Computed values

| crystal | system | functional | remark | result |
|---|---|---|---|---|
| α-cristobalite SiO2(101) with 4.9 single silanols per nm² | reaction O-AlEt2* + H2 → O-AlHEt* + C2H6 (co-reactant's ligand exchange; following O-H* + AlEt3 → O-AlEt2* + C2H6; the grafted Al is bonded to one O and one OH of the surface), 1.63 nm² cell | HSE06-D3(BJ)//r2SCAN+rVV10 with a ωB97M-V cluster correction | r2SCAN+rVV10 missed its lab check on barriers; includes a rearrangement after desorption | overall energy barrier including desorption (largest rise from any state to a subsequent one) 1.79 eV |
| F in-diffusion at Al-terminated Al$_{3}$Ti(110) | initial state: most stable surface site, final state: most stable subsurface site down to 2.15 Å, moving atom: the most weakly adsorbed of 4 F per cell (5.7 nm⁻²), others remain adsorbed | RPBE on rescaled rev-vdW-DF2 geometries | not checked against measurements; a lower route may have been missed | overall electronic energy barrier (w/o ZPVE) 2.92 eV |
| α-AlF3(01-12) with one added AlF3 unit | ligand transfer F* + Zn(acac)2 → acac* + ZnF(acac), which hands acac to the added Al atom (originally bonded to 5 F), 1.92 nm² cell | HSE06-D3(BJ)//r2SCAN+rVV10 | r2SCAN+rVV10 missed its lab check on barriers; a higher saddle may lie on the way; a lower path may exist; a more strongly bound state lies off this path; the barrier may be largely the molecule's release from another site; the product has a lower form; the products lie above the transition state; the saddle covers only part of the step | overall barrier including desorption (largest rise from any state to a later one) 2.44 eV |
| 5-fold site on the ScF$_{3}$(100) surface | ligand transfer F* + BCl3 → Cl* + BFCl2, which hands Cl to a top Sc atom (originally bonded to 5 F), 1.62 nm² surface cell | RPBE//r2SCAN+rVV10 | r2SCAN+rVV10 missed its lab check on barriers; a higher saddle may lie on the way; a lower path may exist; a more strongly bound state lies off this path | overall barrier including desorption (largest rise from any state to a later one) 0.27 eV |
| hydroxylated monoclinic HfO2(-111), with 2.3 terminal OH and 2.3 bridging OH per nm² | reaction O-H* + TaCl5 → O-TaCl4* + HCl (first ligand exchange), 1.31 nm² cell | ωB97M-V//r2SCAN+rVV10 | r2SCAN+rVV10 missed its lab check on barriers; other bonds change too; the path ends above the lowest product, and the step's own rise may be far lower; the saddle may be that of another motion | overall energy barrier including desorption (largest rise from any state to a later one) 1.81 eV |
| outward F diffusion at the mixed Ru/Si-terminated (110) surface of CsCl-type RuSi | θ_F = 1.4 nm⁻², IS: lowest subsurface minimum at depth ≤ 2.15 Å, FS: lowest on-surface minimum | rev-vdW-DF2 | not checked against measurements; the shallow and deep sites lie at nearly one depth; a host atom moved far off its site; metastable, as a structure with a displaced host atom lies lower; the saddle leads to a state with a displaced host atom | overall electronic energy barrier (w/o ZPVE) 0.05 eV |
| hydroxylated α-Al2O3(1-102), with 4.1 terminal OH and 4.1 bridging OH per nm² | etch step *Al + *OH + HF(g) + NH3(g) → *Al-F + H2O(g) + NH3(g) (HF turning OH into H2O, with NH3 as the proton's relay), 1.22 nm² cell | HSE06-D3(BJ)//r2SCAN+rVV10 | not checked against measurements; a barrierless path may exist; a better way to the gas may need less; a higher saddle may lie on the way; the saddle covers only a later part of the step | overall energy barrier (largest increase from any state to a subsequent one, including desorption) 2.65 eV |
| boron in-diffusion at the Mo/Si-terminated tetragonal MoSi$_{2}$(110) surface | boron at 1.9 atoms per nm², moving from its lowest energy minimum at depths up to 2.15 Å to its lowest at depths of 2.15 to 4.3 Å | RPBE on rescaled rev-vdW-DF2 geometries | not checked against measurements; metastable, as a structure with a displaced host atom lies lower; the saddle leads to a state with a displaced host atom | overall electronic energy barrier (w/o ZPVE) 1.86 eV |
| N in-diffusion at Al-terminated Al$_{3}$Ta(110) | nitrogen at 1.4 atoms per nm², moving from its lowest energy minimum at depths up to 2.15 Å to its lowest at depths of 2.15 to 5 Å | BEEF-vdW on rescaled rev-vdW-DF2 geometries | not checked against measurements | overall electronic energy barrier (w/o ZPVE) 1.18 eV |
| β-Si$_{3}$N$_{4}$(0001) terminated with 6.0 NH$_{2}$/nm² and 6.0 NH/nm² | etch step (*N)2(*NH)SiF + HF(g) + NH3(g) → (*N)(*NH)SiF2 + *NH + NH3(g) (HF breaking the Si-N back bond (to *N), with NH3 as the proton's relay), 1.50 nm² surface cell | ωB97M-V//r2SCAN+rVV10 | r2SCAN+rVV10 missed its lab check on barriers; a better way to the gas may need less; a higher saddle may lie on the way; the saddle covers only a later part of the step | overall barrier including desorption (largest rise from any state to a later one) 1.17 eV |
| inward diffusion of O at the Si-terminated C49-TiSi2(021) surface | axes a < c < b, the most weakly bound atom of an adsorbed layer of 9.8 O atoms/nm² (8 per cell), with the others left on the surface, from its most stable site up to 2.37 Å deep to that 2.37 to 4.73 Å deep | RPBE on rescaled rev-vdW-DF2 geometries | not checked against measurements; the real surface would probably be partly covered by its own adatoms; the layer reconstructs the surface, and other reconstructions may be lower; a whole plane shifted sideways, so it may depend on the slab's size; metastable, as a structure with another adatom moved lies over 1 eV lower | overall electronic energy barrier (w/o ZPVE) 1.62 eV |
| LaF$_{3}$(0001) surface | ligand transfer F* + NbCl5 → Cl* + NbFCl4, which hands Cl to a top La atom (originally bonded to 9 F), 1.33 nm² surface cell | rev-vdW-DF2//r2SCAN+rVV10 | r2SCAN+rVV10 missed its lab check on barriers; a higher saddle may lie on the way; a lower path may exist; a more strongly bound state lies off this path | overall barrier including desorption (largest rise from any state to a later one) 1.09 eV |
| inward diffusion of H at the Co/Si-terminated CoSi2(110) surface | the most weakly bound atom of an adsorbed layer of 9.9 H atoms/nm² (8 per cell), with the others left on the surface, from its most stable site up to 2.15 Å deep to that 2.15 to 4.3 Å deep | r2SCAN+rVV10 on rescaled rev-vdW-DF2 geometries | not checked against measurements | overall electronic energy barrier (w/o ZPVE) 0.23 eV |
| hydroxyl-covered (0001) face of hexagonal La$_{2}$O$_{3}$ with an areal density of 10.0 OH nm⁻² | reaction O-H* + O-Ta(NtBu)(NEt2)2* → (O)2Ta(NtBu)(NEt2)* + HNEt2 (later ligand exchange; following O-H* + Ta(NtBu)(NEt2)3 → O-Ta(NtBu)(NEt2)2* + HNEt2; the grafted Ta is bonded to one O and one OH of the surface), 1.20 nm² surface cell | rev-vdW-DF2//r2SCAN+rVV10 | r2SCAN+rVV10 missed its lab check on barriers; may be largely strain; other bonds change too; the path ends above the lowest product, and the step's own rise may be far lower | overall energy barrier including desorption (largest rise from any state to a later one) 1.01 eV |
| β-ZrF4(100) | ligand transfer F* + Hhfac → hfac* + HF, which hands hfac to a top Zr atom (originally bonded to 6 F), 1.54 nm² cell | RPBE//r2SCAN+rVV10 | r2SCAN+rVV10 missed its lab check on barriers; a more strongly bound state lies off this path | overall barrier including desorption (largest rise from any state to a later one) 1.03 eV |
| inward hopping of O atoms at the RuAl(110) surface with Al/Ru termination | 1.3 O atoms per nm², from the lowest-energy adsorption site to the lowest-energy subsurface site at depth ≤ 2.15 Å | BEEF-vdW on rescaled rev-vdW-DF2 geometries | not checked against measurements | overall electronic energy barrier (w/o ZPVE) 2.20 eV |
| GaF3(01-12) at its fivefold site | ligand transfer F* + AlCl(CH3)2 → CH3* + AlFCl(CH3), which hands CH3 to a top Ga atom (originally bonded to 5 F), 2.01 nm² cell | r2SCAN+rVV10 | this method missed its lab check on barriers; a more strongly bound state lies off this path | overall barrier including desorption (largest rise from any state to a later one) 2.43 eV |
| TiN(111), with a full layer of NH in the places of the next N | reaction N-H* + SiH2(NEt2)2 → N-SiH2(NEt2)* + HNEt2 (first ligand exchange), 0.93 nm² surface cell | r2SCAN+rVV10 | this method missed its lab check on barriers; a higher saddle may lie on the way; the path ends above the lowest product, and the step's own rise may be far lower | overall energy barrier including desorption (largest rise from any state to a later one) 1.25 eV |
| migration of atomic nitrogen out toward the stepped (211) face of rhodium | 1.4 N atoms/nm², from the lowest-energy site at a depth of 2.15–4.3 Å to the lowest-energy site within 2.15 Å below the surface | RPBE on rescaled rev-vdW-DF2 geometries | the same calculation in rev-vdW-DF2 missed its lab check | overall electronic energy barrier (w/o ZPVE) 1.07 eV |
| inward hopping of P atoms at the NiSi(111) surface with Ni/Si termination | b < a < c, P coverage 1.3 nm⁻², from the lowest-energy adsorption site to the lowest-energy site at depth ≤ 2.15 Å | r2SCAN+rVV10 on rescaled rev-vdW-DF2 geometries | not checked against measurements; the saddle leads to a state with a displaced host atom | overall electronic energy barrier (w/o ZPVE) 3.65 eV |
| otherwise bare GaN(11$\bar{2}$0) | reaction NH3(g) + C2H5* → NH2* + C2H6(g) (exchange with a surface group; the molecule's H atom bonds to the surface group's C atom, and the rest of the molecule stays on the surface) at a surface Ga atom, neighbouring N site occupied by H, cell area 1.14 nm² | RPBE//r2SCAN+rVV10 | not checked against measurements; the barrier may be largely the molecule's release from another site; the path ends above the lowest product, and the step's own rise may be far lower | overall energy barrier including desorption (largest rise from any state to a later one) 1.95 eV |
| Ge(001) surface with a 2×1 surface unit cell and Cl termination | reaction SiH3(g) + Cl* → SiH3Cl(g) (abstraction by a radical) at a surface Sn atom next to Ge, 2.56 nm² surface cell | RPBE//r2SCAN+rVV10 | r2SCAN+rVV10 missed its lab check on barriers; no saddle was found | overall energy barrier including desorption (largest rise from any state to a later one) 0.00 eV |
| fluorine in-diffusion at Pd(111) | the most weakly bound atom of an adsorbed layer of 5.0 F atoms/nm² (3 per cell), with the others left on the surface, from its most stable site on the surface to that 2.15 to 4.3 Å deep | r2SCAN+rVV10 on rescaled rev-vdW-DF2 geometries | not checked against measurements; the saddle leads to a state with a displaced host atom | overall electronic energy barrier (w/o ZPVE) 3.30 eV |
| amorphous AlOF | ligand transfer F* + CCl4 → Cl* + CFCl3, which hands Cl to a top Al atom (originally bonded to 4 F and 2 O), 1.39 nm² surface cell | HSE06-D3(BJ)//r2SCAN+rVV10 | r2SCAN+rVV10 missed its lab check on barriers; a higher saddle may lie on the way; includes a rearrangement after desorption; one site of one small amorphous model; the starting site has a lower form | overall barrier including desorption (largest rise from any state to a later one) 1.36 eV |